{"compound": "non-crystalline In-Zn oxide of metal composition In:Zn = 1:3", "system": "O atom (neighbours Zn at 1.89 Å (which has 4 O), Zn at 1.90 Å (4 O), Zn at 1.93 Å (4 O)), defect-free, quenched sample 3, 1 eV broadening, energy scale calibrated to ZnO's measured peak", "method": "r²SCAN with a full core hole", "remark": "such values missed their lab check; a learned potential made the glass", "oxygen K-edge photoabsorption onset (defined by σ reaching 0.25 Mb) [eV]": 531.52, "spectral centroid E_c of the oxygen K-edge absorption in the range 528 to 548 eV [eV]": 538.47, "O K-edge XANES peak energy (peak 1 of 4) [eV]": 534.0, "absorption peak position E_peak at the O K edge (peak 2 of 4) [eV]": 535.3, "energy of the 3rd of 4 peaks in the O K-edge XAS spectrum [eV]": 542.2, "energy of the 4th of 4 peaks in the oxygen K-edge X-ray absorption spectrum [eV]": 546.8}
{"compound": "Si–O bond cleavage in SiF3-OSi(OSiH3)3 (a cluster model of SiO2) by F⁻ in aqueous solution", "system": "3 further explicit waters, etchant at 1 mol/L, a second alternative to the lowest path found, associative path", "method": "r²SCAN-D4/SMD//B3LYP-D4", "remark": "this method missed its lab check; rough, as a constrained structure stands in for a saddle", "ΔG‡ at 25 °C (maximum rise in G from the reactants or any prior minimum) [kJ mol⁻¹]": 38.2}
{"compound": "polar orthorhombic Hf0.5Zr0.5O2 (space group 29) with cation-site Gd at 12.5% and compensating O vacancies on 3.12% of the O sublattice", "system": "(111) film at +2% biaxial strain, one quasi-random Hf14Zr14Gd4O62 cell, single domain, axis 1 the long one and 3 along the polarization as counted from fluorite", "method": "r²SCAN+rVV10", "remark": "not checked against measurements; the polar phase is strongly distorted", "piezoelectric coefficient e31 [C/m²]": -0.79, "piezoelectric coefficient e32 [C/m²]": -1.54, "piezoelectric coefficient e15 [C/m²]": 0.01, "piezoelectric coefficient e24 [C/m²]": 0.99}
{"compound": "gas-phase reaction Ru(dmpd)2 → Ru(CH3C(CH2)CHC(CH2)CH2) + Hdmpd", "system": "Hdmpd: 2,4-dimethyl-1,3-pentadiene, dmpd: 2,4-dimethylpentadienyl", "method": "transition-state theory on ωB97M(2)//PBE0-D3(BJ) with Lindemann falloff", "remark": "the same calculation in ωB97M-V missed its lab check on main-group rates; the saddle lies below the separated products; far from the other functionals", "log10(k_max / s⁻¹) at 300 °C in 100 Pa N2, with k_max an upper bound on the rate constant": -18.6}
{"compound": "reaction Ru(cyclo[C(CHCH3)CHCHCHCH])(EtCp)* → Ru(EtCp)* + cyclo[C(CHCH3)CHCHCHCH]* on Ru(10-11)", "method": "r²SCAN+rVV10//rev-vdW-DF2", "remark": "this method puts whole depositions too far uphill", "ΔE of reaction with adsorbates at infinite separation [eV]": -0.71}
{"compound": "COS on amorphous HfO2 with 6.7 OH/nm²", "system": "coverage 0.84 per nm², intact", "method": "ωB97M-V//r²SCAN+rVV10", "remark": "not checked against measurements; one small patch, and a learned potential made the glass", "electronic adsorption energy ΔE_ads, exothermic negative [eV]": -0.58}
{"compound": "gas-phase dissociative ionization e⁻ + benzotriazole → C6H4N3 (SMILES c1ccc2c(c1)[N]N=N2) + H⁺ + 2 e⁻", "method": "B2GP-PLYP-D3(BJ)//ωB97X-D3(BJ)", "remark": "this method's mean absolute error is over its lab check's limit; spin-contaminated", "thermochemical reaction threshold ΔE(0 K) [eV]": 18.18}
{"compound": "one Ru atom inserted into an a-C:H network containing 36% hydrogen", "system": "charge -1, Fermi level at mid-gap, mean over cells' lowest sites", "method": "DFT-r2SCAN", "remark": "not checked against measurements; the glass is a bond-switching model; the glass settled further in some cells", "solution energy referenced to bulk Ru [eV]": 3.41, "solution energy relative to a free ruthenium atom [eV]": -2.87}